formula, space group, theory, R at λ = 450 nm [%], R at λ = 550 nm [%], R at λ = 633 nm [%], R at λ = 650 nm [%]
Nb₃Zn₃N, Fd3̄m, r²SCAN, 45, 50, 52, 53
Sr₂CuAu₃Sn₄, P4̄m2, r²SCAN, 46, 45, 50, 53
Sr₃Mg₂Zn₇, R3̄m, r²SCAN, 63, 72, 75, 76
Y₅AsS₄, Immm, r²SCAN, 10, 42, 77, 79
ZrRh₂Cu, Fm3̄m, r²SCAN, 51, 59, 48, 50
Au2InAl2, P63/mmc, r²SCAN, 67, 57, 58, 60
Ca₂Cu₃As₄, Ibam, r²SCAN, 40, 42, 41, 41
HfZr₈, I4/mmm, r²SCAN, 51, 53, 58, 59
NiCuZn₂, Pmmn, r²SCAN, 53, 51, 60, 62
Ni₇GaP₂, I4/mmm, r²SCAN, 54, 57, 61, 62
Ta2Co2Rh, P4/mbm, r²SCAN, 52, 51, 54, 55
La2IrTe, R3m, r²SCAN+rVV10, 44, 39, 40, 40
Nb2Ni2In, P4/mbm, r²SCAN, 59, 57, 57, 57
ScFeP, P6̄2m, r²SCAN, 46, 46, 48, 48
Zr₃Ni₄Ge₂Si₂, Immm, r²SCAN, 47, 50, 49, 48
Sr2LaAl2O7, I4/mmm, r²SCAN, 6, 5, 3, 4
Ca₃Rh₂Zn₄, C2/m, r²SCAN, 56, 58, 59, 59
Pd₃Ag₄Au, Immm, r²SCAN, 55, 59, 64, 64
La₆Co₂Rh, P3̄1m, r²SCAN+rVV10, 55, 53, 52, 53
ScNi₂Ge, Cmcm, r²SCAN, 52, 51, 50, 51
La₂PSe, R3̄m, r²SCAN+rVV10, 28, 22, 14, 12
LaMgCu₂Si₂, P3̄m1, r²SCAN, 46, 45, 45, 46
SrLaNi₈B₂, P6/mmm, r²SCAN, 51, 60, 57, 56
Sm₉Ga₄, I4/m, r²SCAN, 53, 54, 56, 56